Calculated properties

Q: What does MACE-MPA-0 (machine-learned potential) give for ordered Cs₀.₅Na₁.₅O in C2/m?
A: The formation energy is -1.2 eV per atom.

Task: estimate the revPBE result for NiCu₂Al₃(101̄0) surface in P3̄m1 (14.3 Å thick film).
Answer: density of states within about 0.2 eV of the Fermi level 0.264 states/eV per atom

Q: What does DFT-PBEsol give for ScNbGa₂ in P4/mmm?
A: The formation energy is -0.4 eV per atom.

Q: What does DFT-r2SCAN give for a neutral N vacancy in AlN in F-43m (54-atom cell)?
A: The largest spin moment on one atom is 0.026 μB.

Q: What does DFT-PBEsol give for TiNbGe₂Si₂ in C2?
A: The volume is 15 Å³ per atom.

Q: What does DFT-r2SCAN give for YPtBi(110) surface in F4̄3m (4.8 Å thick film)?
A: The ionization energy is 3.5 eV.

Q: What does HSE06@PBE give for the (100) surface of GeZrO4 in Cmmm (13.2 Å film)?
A: The theoretical band gap is 2.7 eV.

Q: What does PET-OMat-S (machine-learned potential) give for Co-site Mn in CoNiSi₄ in P4/mmm (1 out of 4)?
A: The substitution energy is 1.0 eV.